Calculated properties

We ran our DFT code (PBEsol) on In2O3: In2O3 with 4 O added, in charge state −2, structure 5d70bd and found that its energy from the start is -0.16 eV.

We ran r2SCAN on the (001) surface of YAlSi [Cmcm] and found that its work function is 3.99 eV.

We ran PBE on Ti<sub>2</sub>Ta [I4/mmm] and found that its density is 8.72 g/cm³, its energy above competing phases is 94 meV/atom, its cohesive energy is 6.14 eV/atom and its states at Fermi level is 2.13 per eV per atom.

We ran r²SCAN+D4 on NbIO<sub>6</sub> [P2<sub>1</sub>/c] and found that its formation energy is -1.37 eV per atom.

When the (110) surface of ScPd [Pm-3m] is calculated with r²SCAN+rVV10, the work function is 3.70 eV.

We ran HSE06, with the vacuum from r²SCAN+rVV10 on LaAu<sub>3</sub>O<sub>6</sub> (001) [C2/m] and found that its ionisation energy by HSE06 is 6.63 eV and its electron affinity by HSE06 is 4.10 eV.

When K<sub>2</sub>Si<sub>4</sub>O<sub>9</sub> [P-3] is calculated with r2SCAN, the density is 2.30 g/cm³, the energy above competing phases is 21 meV/atom and the cohesive energy is 5.90 eV/atom. In experiments on K2Si4O9 (amorphous), the density is 2.387 g/cm³.

When 3-fold coordinated V<sub>O</sub> with a neighboring Y atom in ZrO<sub>2</sub> for Δμ(O) = −4.5 eV is calculated with VASP (HSE06 single points, Freysoldt), the depth of the first electron is 1.53 eV, the optical depth of the first electron is 2.55 eV, the correlation energy U is 0.751 eV and the binding energy is 0.644 eV.

When Pb<sub>3</sub>O<sub>2</sub>Se [C2/m] is calculated with HSE06, the calculated least direct gap is 0.30 eV.

We ran r²SCAN+rVV10 on ZrGeTe<sub>3</sub> [R-3] and found that its formation energy is -0.52 eV per atom.

When NaLa [P-3m1] (face: (0 0 1)) is calculated with r2SCAN, the mean surface energy of the equilibrium shape is 0.35 J/m², the share of the equilibrium shape on its main form of face is 51 %, the flatness of the equilibrium shape is 2.37, the elongation of the equilibrium shape is 1, the sphericity of the equilibrium shape is 0.80 and the formation energy of a 5 nm particle is 0.161 eV per atom.

We ran r2SCAN on YZrV<sub>2</sub>Si<sub>2</sub> [P4mm] and found that its formation energy is -0.67 eV per atom.

We ran r2SCAN on RbAcMo<sub>2</sub>O<sub>8</sub> [I4/m] and found that its density is 5.06 g/cm³, its energy above competing phases is 23 meV/atom and its cohesive energy is 5.80 eV/atom.

When Rb2Sn2O3 [Pmn21] is calculated with r²SCAN+rVV10, the magnetic moment is 0.00 μB per atom.

When the (001) surface of BaLaY2In4 [P4/mmm] is calculated with PBE, the work function is 1.90 eV.

When wurtzite AlAs [P6<sub>3</sub>mc] is calculated with r²SCAN+rVV10, the magnetic moment is 0.00 μB per atom.